Calculated properties

* K10PdPtAg2O4 (I4/mmm): r2SCAN energy of mixing from K5PtAgO2 and K5PdAgO2 in the P4/mmm structure 0.076 meV/atom